Calculated properties

formula & case & theory & remark & O 1s XPS binding energy shift (initial-state approximation) referenced to the mean of all O sites in the defect-free film [eV] & initial-state O 1s core-level binding energy shift relative to the same atom in the defect-free structure [eV] \\
\hline
amorphous In-Ga-Zn oxide (In:Ga:Zn = 2:3:1) & O atom (bonded to 2 Ga and 1 Zn; 3.00 Å from the defect) at interstitial H (charge -1; as H on metal; nearest metals Zn at 1.7 Å, Ga at 2.0 Å, In at 2.2 Å, In at 2.3 Å and Zn at 2.9 Å) & r2SCAN & not checked against measurements; a learned potential made the glass; usually not the lowest form at this charge; without the cell's charged background, about 0.2 eV higher per unit of positive charge; with the core hole its sign may differ & -0.05 & 0.03 \\
amorphous Ga-Zn-O with Ga:Zn = 1:5 & O atom (bonded to 4 Zn; 3.87 Å from the defect) at an O vacancy holding two H (charge +2; as one H on metal and a hydroxyl; the missing O was bonded to 4 Zn; nearest metals Zn at 1.9 Å, Zn at 2.0 Å, Zn at 2.4 Å, Zn at 2.7 Å and Zn at 3.5 Å) & r2SCAN & not checked against measurements; a learned potential made the glass; without the cell's charged background, about 0.2 eV higher per unit of positive charge; with the core hole its sign may differ & 0.36 & 0.45 \\
amorphous In-Ga-O with In:Ga = 2:1 & O atom (bonded to 4 In; 2.82 Å from the defect) at an O vacancy holding one H (charge -1; as H on metal; the missing O was bonded to 2 In and 2 Ga; nearest metals In at 1.9 Å, Ga at 1.9 Å, Ga at 2.1 Å, In at 2.6 Å and Ga at 3.5 Å) & r2SCAN & not checked against measurements; a learned potential made the glass; metals trap two of the electrons, and in HSE06 such forms are almost never as stable as charge +1; without the cell's charged background, about 0.2 eV higher per unit of positive charge; with the core hole its sign may differ & 0.00 & -0.34 \\
amorphous In-Ga-Zn oxide (In:Ga:Zn = 4:1:1) & O atom (bonded to 3 In and 1 Zn; 2.81 Å from the defect) at an O vacancy (charge +2; the missing O was bonded to 2 In and 1 Ga; nearest metals Ga at 2.2 Å, In at 2.3 Å, In at 2.4 Å, Zn at 3.0 Å and In at 3.0 Å) & r2SCAN & not checked against measurements; a learned potential made the glass; includes a lasting rearrangement of the glass; without the cell's charged background, about 0.2 eV higher per unit of positive charge; with the core hole its sign may differ & 0.09 & 0.20 \\
low-density a-InGaZnO4 (ρ = 4.75 g/cm³) & O atom (bonded to 2 Ga and 1 Zn; to 1 Ga and 2 Zn without the defect; 2.49 Å from the defect) at an O vacancy (charge 0; the missing O was bonded to 2 In and 1 Ga; nearest metals Ga at 1.4 Å, In at 2.0 Å, In at 2.0 Å, Ga at 3.1 Å and Zn at 3.1 Å) & r2SCAN & not checked against measurements; a learned potential made the glass; with the core hole its sign may differ & -0.65 & 0.18 \\
amorphous In-Zn-O with In:Zn = 1:2 & O atom (bonded to 1 In and 3 Zn; 3.77 Å from the defect) at interstitial H (charge -1; as a hydroxyl; nearest metals Zn at 2.5 Å, In at 2.8 Å, Zn at 2.9 Å, Zn at 3.1 Å and In at 3.1 Å) & r2SCAN & not checked against measurements; a learned potential made the glass; it may ionize in a larger cell; metals trap two of the electrons, and in HSE06 such forms are almost never as stable as charge +1; without the cell's charged background, about 0.2 eV higher per unit of positive charge; with the core hole its sign may differ & 0.12 & 0.18 \\
amorphous Ga-Zn-O with Ga:Zn = 5:1 & O atom (bonded to 3 Ga; 2.83 Å from the defect) (the lower in shift of 2 such) at an O vacancy holding one H (charge -1; as H on metal; the missing O was bonded to 2 Ga and 1 Zn; nearest metals Ga at 1.6 Å, Ga at 1.6 Å, Zn at 2.3 Å, Ga at 2.9 Å and Ga at 3.1 Å) & r2SCAN & not checked against measurements; a learned potential made the glass; metals trap two of the electrons; without the cell's charged background, about 0.2 eV higher per unit of positive charge; with the core hole its sign may differ & 0.17 & -0.10 \\
amorphous In-Ga oxide (In:Ga = 1:2) & O atom (bonded to 3 Ga; 2.78 Å from the defect) at an O vacancy (charge +2; the missing O was bonded to 3 Ga; nearest metals Ga at 2.0 Å, Ga at 2.1 Å, Ga at 2.2 Å, In at 3.2 Å and Ga at 3.7 Å) & r2SCAN & not checked against measurements; a learned potential made the glass; includes a lasting rearrangement of the glass; without the cell's charged background, about 0.2 eV higher per unit of positive charge; with the core hole its sign may differ & 0.90 & 0.70 \\
amorphous multicomponent oxide with In, Ga and Zn cations in a mole ratio of 2:1:2 & O atom (bonded to 2 In and 1 Zn; 3.36 Å from the defect) at interstitial H (charge +1; as a hydroxyl; nearest metals In at 2.6 Å, In at 2.7 Å, Ga at 2.7 Å, In at 2.8 Å and In at 3.0 Å) & r2SCAN & not checked against measurements; a learned potential made the glass; without the cell's charged background, about 0.2 eV higher per unit of positive charge; with the core hole its sign may differ & -0.11 & 0.09 \\
a-Ga2O3 & O atom (bonded to 3 Ga; 2.63 Å from the defect) at an O vacancy with one H 3.0 Å away (charge -1; as H on metal; the missing O was bonded to 3 Ga; the metals nearest to the vacant site are Ga at 1.0 Å, Ga at 1.8 Å, Ga at 2.5 Å, Ga at 3.0 Å and Ga at 3.2 Å) & r2SCAN & not checked against measurements; a learned potential made the glass; metals trap two of the electrons; includes a lasting rearrangement of the glass; without the cell's charged background, about 0.2 eV higher per unit of positive charge; with the core hole its sign may differ & -0.58 & -0.09 \\
amorphous Ga-Zn-O with Ga:Zn = 1:1 & O atom (neighbours Ga at 1.81 Å (which has 4 O), Zn at 1.98 Å (4 O), Zn at 2.01 Å (4 O); 3.98 Å from the defect) at interstitial H (charge -1; as H on metal; nearest metals Zn at 1.6 Å, Zn at 2.0 Å, Zn at 3.2 Å, Ga at 3.2 Å and Zn at 3.5 Å) & r2SCAN & not checked against measurements; a learned potential made the glass; usually not the lowest form at this charge; without the cell's charged background, about 0.2 eV higher per unit of positive charge; with the core hole its sign may differ & -0.47 & -0.37 \\
amorphous multicomponent oxide with In, Ga and Zn cations in a mole ratio of 3:2:1 & O atom (bonded to 2 In and 2 Ga; 3.27 Å from the defect) at an O vacancy with one H 3.5 Å away (charge -1; as H on metal; the missing O was bonded to 1 Ga and 3 Zn; the metals nearest to the vacant site are Zn at 1.5 Å, Ga at 1.7 Å, Zn at 2.0 Å, In at 3.3 Å and Ga at 3.5 Å) & r2SCAN & not checked against measurements; a learned potential made the glass; metals trap two of the electrons, and in HSE06 such forms are almost never as stable as charge +1; without the cell's charged background, about 0.2 eV higher per unit of positive charge; with the core hole its sign may differ & 0.66 & 0.00 \\
amorphous In-Ga oxide (In:Ga = 1:5) & O atom (bonded to 1 In and 2 Ga; 3.89 Å from the defect) at interstitial H (charge +1; as a hydroxyl; nearest metals Ga at 2.4 Å, Ga at 2.6 Å, Ga at 2.7 Å, In at 2.8 Å and In at 2.9 Å) & r2SCAN & not checked against measurements; a learned potential made the glass; without the cell's charged background, about 0.2 eV higher per unit of positive charge; with the core hole its sign may differ & 0.08 & -0.04 \\